Calculated properties

Ir2Ni in P-3m1, -1.5% biaxial strain in the (11-20) plane; DFT-r2SCAN; calculated band gap 0.00 eV
C12H8N2Te4 in P-1; r2SCAN+D3(BJ); calculated band gap 0.00 eV
La2Ir3PdSi4 in P-4m2; DFT-HSE06; calculated band gap 0.00 eV
rock-salt LaN, at 9 GPa; DFT-HSE06 (remark: doubtful: the result may have an error that comes from the set-up or the analysis); calculated band gap 0.47 eV
Cu₂Pt₃Mo in No. 123, (001) plane strained biaxially by +1%; DFT-HSE06; calculated band gap 0.00 eV
NbMgSr₂O₆ in No. 12, (001) plane strained biaxially by -3%; DFT-PBEsol; calculated band gap 0.00 eV
RuSrTeO₆ in No. 163; SCAN0; calculated band gap 3.27 eV
Al₂NiCo₂Ru in No. 156; HSE03; calculated band gap 0.00 eV
Pb2GeO4 in I4/mmm; DFT-r2SCAN; calculated band gap 1.80 eV
GdNi2P2 in I4/mmm, -1.6% uniaxial strain along [100]; PBEsol+SOC; calculated band gap 0.00 eV
NbO₃ in No. 11; HSE06+D3(BJ); calculated band gap 0.00 eV
Zn₄PbSe₅ in No. 119; DFT-HSE06; calculated band gap 1.70 eV